Computed values

Crystal & Symmetry & System & Theory & Remark & Result & experiment \\
\hline
MnP-type NiSi & Pnma & - & DFT (PBE) & - & density of electronic states g(E) within roughly 0.4 eV on either side of the Fermi level 0.286 states/eV per atom & - \\
PtInGa (110) surface & F-43m & 6.5 Å film & DFT (PBEsol) & - & density of electronic states g(E) within roughly 0.2 eV on either side of the Fermi level 0.612 states/eV per atom & - \\
GaAlN$_{2}$ & Cm & neutral antisite gallium on the aluminum sublattice (GaAl) (site 1 of 3), 24-atom cell & HSE06@PBE & doubtful & calculated widest band gap in the vicinity of the Fermi level 4.180 eV & - \\
VS$_{2}$O$_{8}$ & R3 & neutral lithium at an interstitial site (Li$_\text{i}$), 33-atom cell & HSE06 hybrid DFT & doubtful & calculated widest band gap in the vicinity of the Fermi level 1.175 eV & - \\
InGaSb$_{2}$ & Cm & - & DFT-LDA & - & average volume per atom 30.8 Å^3/atom & - \\
orthorhombic MgSiN$_{2}$ (100) surface & Pna2$_{1}$ & 5.3 Å film & SevenNet-l3i5 (machine-learned potential) & - & specific surface energy 1.78 J/m² & - \\
HfPtBi (110) surface & I4mm & 4.8 Å film & WC & doubtful & density of electronic states g(E) within roughly 0.2 eV on either side of the Fermi level 0.675 states/eV per atom & - \\
body-centered cubic V & - & - & DFT (PBEsol) & - & density of electronic states g(E) within roughly 0.4 eV on either side of the Fermi level 1.573 states/eV per atom; direction-averaged Drude plasma frequency 8.437 eV; (ρλ)_avg over directions 3.361 10⁻¹⁶ Ω m² & plasma energy = 5.29 eV (from infrared Drude fit, optical) \\
Ga3AlN2As2 & Cmm2 & neutral As-on-Ga antisite (site 1 of 2), 32-atom cell & DFT (PBEsol) & - & density of electronic states g(E) within roughly 0.4 eV on either side of the Fermi level 0.099 states/eV per atom & - \\
VNiP & F-43m & (110) surface, 9.5 Å film & DFT (PBEsol) & - & work function 4.57 eV & - \\
hexagonal InN & - & - & HSE06 hybrid DFT & - & calculated energy band gap 0.56 eV & band gap = 0.68 eV (300 K, direct) \\
InAl$_{2}$P$_{2}$As & Imm2 & - & HSE06@PBE & - & calculated energy band gap 1.88 eV & - \\